First-principles data

Formula & Space group & Case & Theory & Remark & Result \\
\hline
diamond cubic Si & Fd-3m & C on Si's site next to interstitial Co, charge 0, C2v symmetry, local vibrational mode: the 3rd highest of 3 found about its light atoms & PBEsol at r2SCAN's lattice & further local modes may be missing & harmonic wavenumber (64-site cell, one k-point) 598 cm-1 \\
4H-SiC & P6$_{3}$mc & B-on-C substitution complexed with F in an interstitial position, 4H polytype, charge 0, Cs symmetry, local vibrational mode: the highest of 2, shared by the defect's B and F & PBEsol at r2SCAN's lattice & may lie within the host's longitudinal optical band & harmonic wavenumber 991 cm-1 \\
β-Si3N4(0001) with 6.0 NH2 and 6.0 NH per nm² & - & band of the rock of NH2 bonded to Si (one mode per cell) at the reacting site after the step N-HfCl3* + NH3 → N-HfCl2(NH2)* + HCl (earlier: HfCl4 binds at N-H and loses Cl as HCl), 1.5 nm² cell & r2SCAN+rVV10 & such values missed their lab check in r2SCAN+rVV10; the product may have lower forms; less sure, as it couples to atoms that were held & harmonic wavenumber 916 cm-1 \\
α-cristobalite SiO2(101) with 4.9 single silanols per nm² & - & band of the Si-O stretch of OH bonded to Si (mixed with the motion of the slab's own bonds; one mode per cell) at the reacting site after the step O-H* + Hf(OMe)4 → O-Hf(OMe)3* + MeOH, 1.6 nm² cell & rev-vdW-DF2 & such values missed their lab check in r2SCAN+rVV10; the product may have lower forms & harmonic wavenumber 925 cm-1 \\
hydroxylated m-HfO$_{2}$(-111) surface (OH coverage: 2.3 nm⁻² terminal, 2.3 nm⁻² bridging) & - & loss peak (mostly the O-H stretch of OH bonded to Hf) in the infrared difference spectrum (after less before, reacting groups only, field normal to the surface, 20 cm-1 line width) of the step O-H* + HfBr4 → O-HfBr3* + HBr, computational cell 1.3 nm² in area & r2SCAN+rVV10 & such values missed their lab check in r2SCAN+rVV10; the product may have lower forms & harmonic wavenumber 3809 cm-1 \\
(10-10) face of AlN whose topmost Al atoms each carry one NH$_{2}$ and whose topmost N atoms each carry one H & - & band of the rock of CH2 bonded to C and N (mixed with the rock of CH3 bonded to C; the lower in wavenumber of 2 such; one mode per cell) at the reacting site after the step N-H* + Hf(NEtMe)4 → N-Hf(NEtMe)3* + HNEtMe, computational cell 0.9 nm² in area & r2SCAN+rVV10 & noisy force constants; the product may have lower forms & harmonic wavenumber 809 cm-1; harmonic wavenumber with D in place of H 593 cm-1 \\
B4 ZnO & - & H in an interstitial position, charge +1, C3v symmetry, local vibrational mode: the 2nd highest of 3, a bend or wag of H across its bond to O, 2-fold degenerate & r²SCAN & - & harmonic wavenumber 626 cm-1; harmonic wavenumber (from the fewer displacements used to compare functionals) 629 cm-1 \\
OH/H-terminated Ge(100)-(2×1) (one of each per dimer, all OH on the same side of the dimer row) & - & band of the bend of GeH bonded to three Ge (6 modes per cell) at the reacting site before the step O-H* + HfCl4 → O-HfCl3* + HCl, computational cell 1.3 nm² in area & r2SCAN+rVV10 & - & harmonic wavenumber (intensity-weighted mean) 546 cm-1; harmonic wavenumber with D in place of H 390 cm-1 \\
β-Ga$_{2}$O$_{3}$ & - & C-on-O substitution complexed with a Mg-on-Ga substitution, charge +2, at a 6-fold site of Ga and a 3-fold site of O, C1 symmetry, local vibrational mode: the highest of 2, mainly a stretch of O-C & HSE06 at r2SCAN's lattice & its lab check passed, but had no case like this & harmonic wavenumber 1144 cm-1 \\
hydroxylated α-Al$_{2}$O$_{3}$(0001) surface with 15.3 bridging OH groups per nm² & - & band of the bend of OH bonded to two Al (the highest in wavenumber of 4 such; one mode per cell) at the reacting site after the step O-H* + O-HfCl3* → (O)2HfCl2* + HCl (earlier: HfCl4 binds at O-H and loses Cl as HCl), computational cell 1.4 nm² in area & r2SCAN+rVV10 & such values missed their lab check in r2SCAN+rVV10; the product may have lower forms & harmonic wavenumber 1055 cm-1; harmonic wavenumber with D in place of H 786 cm-1 \\
zinc blende GaAs & - & Be-on-Ga substitution complexed with H in an interstitial position, charge 0, C3v symmetry, local vibrational mode: the highest of 4, mainly a stretch of As-H & r²SCAN & rough, as the stretch pulls hard on its neighbours & harmonic wavenumber 2101 cm-1; harmonic wavenumber (64-site cell, one k-point) 2086 cm-1; harmonic wavenumber (D in place of the defect's H) 1494 cm-1 \\
InGaZnO4 & P2/m & N on O's site next to a vacancy of In, Ga and Zn ordered in rows, charge +2, C1 symmetry, local vibrational mode: the 3rd highest of 3 & PBEsol at r2SCAN's lattice & its lab check passed, but had no case like this & harmonic wavenumber 839 cm-1 \\
gaseous CS2⁺ & - & doublet, cation of: carbon disulfide & ωB97X-D3(BJ) & - & harmonic wavenumber (mode 1 of 4 in ascending order) 320 cm-1; harmonic wavenumber (mode 2 of 4 in ascending order) 390 cm-1; harmonic wavenumber (mode 3 of 4 in ascending order) 693 cm-1; harmonic wavenumber (mode 4 of 4 in ascending order) 1178 cm-1 \\
wurtzite GaN & P63mc & P on N's site, charge 0, C3v symmetry, local vibrational mode: the highest of 2, 2-fold degenerate, in a phonon gap & PBEsol at r2SCAN's lattice & its lab check passed, but had no case like this & harmonic wavenumber 466 cm-1 \\
cubic In$_{2}$O$_{3}$ & - & Ge-on-In substitution complexed with a N-on-O substitution, charge 0, C1 symmetry, local vibrational mode: the only one & HSE06 at r2SCAN's lattice & its lab check passed, but had no case like this & harmonic wavenumber 713 cm-1 \\